Q: What does r²SCAN give for Ga<sub>3</sub>AlP<sub>3</sub>As [Pmm2]?
A: The unit cell dimension a is 3.896 Å, the b is 3.897 Å and the cell parameter along the c axis is 22.03 Å.